compound; space group; theory; atomic volume [A^3/atom]
Pb4TiO6 (lead titanium oxide); Cc; r²SCAN; 19.0